Calculated properties

compound & symmetry & case & method & remark & result \\
\hline
Al2 Ga1 In5 O12 & #1 & +1% isotropic strain within the (100) plane & r2SCAN & doubtful: the result may have an error that comes from the set-up or the analysis & maximum distance from O to its first-shell neighbors 2.299 angstrom \\
brownmillerite Sr2In2O5 & #46 & -1.6% [100] uniaxial strain & r2SCAN & - & maximum distance from O to its first-shell neighbors 2.640 angstrom; mean transverse normal strain 0.530 % \\
W3S8O & Cmmm & at 6 GPa & r2SCAN & - & maximum distance from O to its first-shell neighbors 2.172 angstrom; relative volume change -6.297 % \\
Al2 Ba1 O4 & #40 & +1% isotropic strain within the (001) plane & r2SCAN & - & maximum distance from O to its first-shell neighbors 1.757 angstrom; lattice strain perpendicular to the (001) planes -0.804 % \\
C1 O2 & #62 & 2 GPa & r²SCAN+D3(BJ) & - & maximum distance from O to its first-shell neighbors 1.159 angstrom; relative volume change -12.81 % \\
ferroelectric orthorhombic HfO2 & - & -4.5% [001] uniaxial strain & r2SCAN & - & maximum distance from O to its first-shell neighbors 2.204 angstrom; mean transverse normal strain 0.966 % \\
O4 Sn1 Sr2 & #64 & 10 GPa & HSE06 & - & maximum distance from O to its first-shell neighbors 2.032 angstrom; relative volume change -6.680 % \\
Al1 O3 Sc1 & #11 & -1.5% isotropic strain within the (100) plane & r2SCAN & - & maximum distance from O to its first-shell neighbors 2.165 angstrom; lattice strain perpendicular to the (100) planes 1.534 % \\
Ag2 Au2 O4 Pb1 Sn1 & #5 & +1% isotropic strain within the (001) plane & r2SCAN & - & maximum distance from O to its first-shell neighbors 2.327 angstrom \\
M-YTaO4 & C2/c & at 3 GPa & HSE06 & - & maximum distance from O to its first-shell neighbors 1.939 angstrom; relative volume change -1.771 % \\
Ca1 O4 W1 & #13 & -0.8% isotropic strain within the (100) plane & r2SCAN & - & maximum distance from O to its first-shell neighbors 2.385 angstrom; lattice strain perpendicular to the (100) planes 0.575 % \\
O8 Pt1 S1 Se1 & #8 & +0.8% isotropic strain within the (010) plane & r²SCAN+D3(BJ) & - & maximum distance from O to its first-shell neighbors 1.717 angstrom \\